With binary-encounter-Bethe (BEB) theory on Hartree-Fock orbitals with an ωB97M-V threshold, we obtain for gaseous PO2H (name: hydridodioxophosphorus) (remark: not checked against measurements) a total ionization cross section at an incident electron energy of 200 eV of 4.57 Å², a total ionization cross section at an incident electron energy of 500 eV of 2.84 Å² and a total ionization cross section at an incident electron energy of 1000 eV of 1.76 Å².
With ωB97M(2)//PBE0-D3(BJ), we obtain for gaseous MnBr an energy of the broken-symmetry quintet relative to the septet of 52.2 kJ/mol.
With r2SCAN+rVV10, we obtain for the reaction RuO4 → RuO3* + O* at a full inhibitor layer of 1,3-dimethylimidazol-2-ylidene (bound by IMe → C5H7N2* + ½ H2; 3.4 per nm²), less one molecule per cell, on pristine (100) surface of TiN (1.78 nm² surface unit cell) (remark: not checked against measurements; from a constrained structure, not a true saddle; its electronic state is in doubt; other bonds change too) a transition-state energy relative to the separated reactants of -7.89 eV and a transition-state destabilization by the inhibitor (positive if raised), inhibited minus uninhibited surface at their respective best sites of -0.90 eV.
Calculations on a Zr atom (in C11H24N3Zr; bonded to 3 N and 5 C, and to O of the surface) of reacted ZrCp(NMe2)3 (turned into C11H24N3Zr (with H from the slab, on O)) on (101) face of alpha-cristobalite SiO$_{2}$ carrying 4.9 hydroxyls per square nanometre as single silanols (surface concentration Γ = 0.61 nm⁻²) with r2SCAN ΔSCF on r2SCAN+rVV10 geometries (remark: not checked against measurements; other products may be lower; less sure for a transition metal in a compound) yield a core-level Zr 3d5/2 binding-energy shift (relative to Zr bonded to 3 N and 5 C in gaseous ZrCp(NMe2)3) of 1.00 eV, an initial-state part of the Zr 3d5/2 shift (relative to Zr bonded to 3 N and 5 C in gaseous ZrCp(NMe2)3) of 1.49 eV and a final-state (screening) part of the Zr 3d5/2 shift (relative to Zr bonded to 3 N and 5 C in gaseous ZrCp(NMe2)3) of -0.49 eV.
With r2SCAN+rVV10//rev-vdW-DF2, we obtain for CHCHC adsorbed on Si-terminated C49-TiSi2(021) (axes a < c < b) (remark: the same calculation in rev-vdW-DF2 missed its lab check) a ΔE$_{f}$ [CH$_{4}$(g)/H$_{2}$(g) reference] of 3.45 eV.
With transition-state theory with Eckart tunneling on PBE0-D3(BJ)//ωB97X-D3(BJ), we obtain for the silylation channel of the gas-phase Co(CH$_{2}$CHCH$_{2}$)(CO)$_{3}$ + SiH$_{2}$Cl$_{2}$ reaction leading to Co(SiHCl$_{2}$)(CO)$_{3}$ + CH$_{3}$CHCH$_{2}$ (remark: not checked against measurements; part of the path wasn't followed, so the barrier may be higher) a log10 k at 100 °C (high-pressure limit, k in cm³ molecule⁻¹ s⁻¹) of -25.0, a log10 k at 200 °C (high-pressure limit, k in cm³ molecule⁻¹ s⁻¹) of -22.9, a log10 k at 300 °C (high-pressure limit, k in cm³ molecule⁻¹ s⁻¹) of -21.5 and a log10 k at 400 °C (high-pressure limit, k in cm³ molecule⁻¹ s⁻¹) of -20.5.
Calculations on the reaction CH3NC(CH3)NCH2* → CH3NC(CH3)NCH* + H* on Co/Si-terminated CoSi(100) with rev-vdW-DF2 (remark: this method missed its lab check) yield an activation barrier relative to the adsorbed reactant of 0.89 eV and a TS energy vs. gas-phase reactant of -2.23 eV.
Calculations on splitting of SiF$_{2}$N(CH$_{3}$)$_{2}$* into N(CH$_{3}$)$_{2}$* + SiF$_{2}$* on the mixed nickel/silicon-terminated NiSi(111) surface with harmonic transition-state theory on rev-vdW-DF2 (remark: this method missed its lab check on barriers) yield a 200 °C forward rate constant, log10(k/s⁻¹) of 4.6, a 300 °C forward rate constant, log10(k/s⁻¹) of 6.1, a 400 °C forward rate constant, log10(k/s⁻¹) of 7.2 and a log10 of the reverse rate constant in s⁻¹ at 300 °C, per site at unit coverages of 6.1.